Computed values

atomic H adsorbed on bare cubic TaN(100), distorted, coverage 0.65 per nm² by r2SCAN+rVV10 (remark: distant slab atoms move, so it may depend on the cell's size; the thin slab distorts; the surface is metastable, as it has a lower form) -> d_min(H_ads-Ta_surf) 1.79 Å